First-principles data

We ran PBEsol on ordered MoNi2Al1.5Ga1.5 [I4/mmm, tetragonal] and found that its B0 is 183 GPa.